TaNb2PO10 in No. 8, at 8 gigapascals / DFT (PBEsol) (remark: doubtful) / me*: 1.01 m_e
Zn9Ni2Au in No. 123 / r2SCAN meta-GGA / DOS near EF (about ±0.4 eV): 0.295 states/eV per atom